Simulation summary

tetragonal ZrCdGa$_2$ intermetallic (space group P4/mmm) was studied in PBEsol (remark: without LO-TO splitting), where its ω$_{max}$(Γ) equals 216 cm^-1.

Within r2SCAN, 2H-YCuO$_2$ (space group P6$_3$/mmc) (+0.8% uniaxial strain along [0001]) (remark: without LO-TO splitting) is found to have an ω$_{max}$(Γ) of 723 cm^-1.